According to strained cells' stresses (r2SCAN+rVV10), ZrI2 [R3m] has an AMSET input longitudinal modulus of 56 GPa.